First-principles data

formula, symmetry, functional, magnetic moment [Bohr magnetons per atom]
Ac1 Cr1 S3, R3̄c, r²SCAN+rVV10, 0.00
Al1 Na1 Te2, I4/mcm, r²SCAN+rVV10, 0.00
B1 H4 In1, F4̄3m, r²SCAN, 0.00
ThCoH4, P21/m, r²SCAN, 0.00
Al1 B4 V1, P6/mmm, r²SCAN, 0.00
antimony arsenide (SbAs), P6₃mc, r²SCAN+rVV10, 0.00
B2 H1 Li6, P6̄m2, PBE, 0.00
Lu1 Pt1 Sn1, F4̄3m, r²SCAN, 0.00
Ge1 Li3 N2 Sr1, P2₁/m, r²SCAN+rVV10, 0.00
C1 Sc3 Sn1, Pm3̄m, r²SCAN+rVV10, 0.00
CaCdCl4, R-3m, r²SCAN+rVV10, 0.00
WO2Br2, Fmm2, r²SCAN+D4, 0.00
As1 Cl6 Rb1, R3̄, r²SCAN+rVV10, 0.00
Cu2 S4 Ti1 Zn1, I4̄, r²SCAN+rVV10, 0.00
Ba1 Nb1 O6 Ta1, Pmc2₁, PBEsol, 0.00
In3Hf2NCl2, P-3m1, r²SCAN+rVV10, 0.00